Ca₃Mg₂As₂Te₂ [R-3m] by r2SCAN+rVV10 => crystal density 3.93 g/cm³, decomposition energy (negative if stable) 5 meV atom⁻¹, cohesion energy 3.86 eV/atom
Nb₂S [P4/nmm] by HSE => theoretical bandgap energy 0.00 eV
TlBaBiTeO6 [P4/nmm] by HSE => theoretical bandgap energy 2.66 eV
(100) NaFe₄Pt₂ surface [P4₂/mnm] by r²SCAN => E_vac − E_F 3.25 eV
half-Heusler HfCoSb, iron-on-cobalt substitution (FeCo) by the study of a defect (r2SCAN, against HSE06's band edges) => defect formation enthalpy at mid-gap E_F under the growth conditions most favourable to the defect 0.24 eV
Ni3Pt13Cu2 [P-31m] by r²SCAN => G-modulus 87 GPa, Young's modulus E 233 GPa
PtP4F12 [I-43m] by HSE06+D3 => magnetic moment per atom 0.00 Bohr magnetons per atom
Cd2Ta2O7 [Fd-3m] by r2SCAN+U => theoretical bandgap energy 2.65 eV; vs lab value: band gap 3.35 eV
Zr₅TaC₆ [C2/m] by r²SCAN => cell volume per atom 12.7 Å^3/atom
Zr4N2H [C2/m] by r²SCAN => formation energy -1.28 eV/atom
HfMoSi₂ [Pbam] by r²SCAN => crystal density 8.62 g/cm³, cohesion energy 5.93 eV/atom, density of states at the Fermi level 0.391 per eV per atom
NbReO₆ [P-1] by r2SCAN+rVV10 => theoretical bandgap energy 1.50 eV